Calculated properties

- HfH(cyclo[CCHCHCHCH])Cl adsorbed on Hf/N-terminated HfN(100): RPBE//rev-vdW-DF2 (remark: the same calculation in rev-vdW-DF2 missed its lab check) formation energy (against Hf(s), CH4(g), HCl(g) and H2(g)) 2.90 eV
- CHOH adsorbate on Rh(111) precovered with acetylacetonate (acac) at an areal density of 1.3 nm⁻², 1.57 nm² cell, acac: acetylacetonate: r2SCAN+rVV10//rev-vdW-DF2 (remark: the same calculation in rev-vdW-DF2 missed its lab check on clean surfaces; the slab's lower magnetic state isn't used) formation energy (against CH4(g), H2O(g) and H2(g)) 0.97 eV
- Hf(MeCp)2 adsorbed on Si-terminated HfSi(210) (axes b < c < a): rev-vdW-DF2 (remark: this method missed its lab check) formation energy (against Hf(s), CH4(g) and H2(g)) 9.80 eV
- BH2 adsorbed on the Pt(111) surface: optB88-vdW//rev-vdW-DF2 (remark: the same calculation in rev-vdW-DF2 missed its lab check; some starts fell apart, so it may be short-lived) formation energy (against BH3(g) and H2(g)) -1.83 eV
- H_i in a-In-Sn-Zn-O (In:Sn:Zn = 1:1:1), mean of 3 sites, hydroxyl O bonded to 2 In + 1 Sn, EF = E_CBM, relative to ½H2: hybrid DFT (HSE06) (remark: a learned potential made the glass; not checked against measurements) formation energy (charge +1) -1.04 eV
- O vacancy near the amorphous La2O3/amorphous HfO2 interface, layer: amorphous La2O3, distance from interface 2: 1.5 Å, bonded atoms: 1 Hf + 2 La, Fermi level: VBM of a-La2O3, reference: O2 molecules: HISS (remark: one site in one model; a lower structure may be missing; not checked against measurements) formation energy (charge +2) -1.82 eV
- N* on Si-terminated NbSi2(10-12) pre-covered with 5.9 N nm⁻², surface cell area 1.53 nm²: rev-vdW-DF2 (remark: this method missed its lab check on clean surfaces; the surface itself rearranges; the layer rearranges into a lower form than its reference) formation energy (against NH3(g) and H2(g)) 0.15 eV, change in adsorption energy from the clean surface (positive if weaker) 0.55 eV
- Si vacancy near the Si2N2O/Si(001) interface, 4-fold Si-coordinated site in Si, 5.0 Å away from interface 2, EF = EV(Si), μ from elemental Si: HISS (remark: one site in one model; a nearby site is lower; a lower state of another sort isn't counted; its rebonding leaves an atom further out short of a bond; not converged with the cell's size; not checked against measurements) formation energy (charge +1) 3.60 eV